DFT results

| formula | system | theory | remark | adsorbed water coverage [H2O per nm²] |
|---|---|---|---|---|
| (210) slab of antipolar orthorhombic Hf0.5Zr0.5O2 (space group 61, Pbca) | a as the long axis, water chemical potential -1.5 eV referenced to the free H2O molecule's energy at 0 K, most stable termination found | r2SCAN+rVV10 | not checked against measurements | 4.1 |